VHf$_4$TaC$_6$ in P1, neutral vanadium-on-hafnium antisite (site 3 of 4), 36-atom cell, from the pure elements | PET-OMAD-S (machine-learned potential) | formation energy 1.65 eV
BaNiSb in P2$_1$3 | MACE-MPA-0 (machine-learned potential) (remark: without LO-TO splitting) | highest zone-center phonon frequency 201 cm-1
ZrTiN in C2/m, (001) surface plane, 4.9 Å film | PBEsol | surface energy 2.06 J/m2
RuZn$_2$Si, slab cut parallel to the (10-10) plane, about 10 Å thick (on the ordered crystal's own axes), with Fe for the outermost Ru | r²SCAN | net magnetic moment 0.20 μB/atom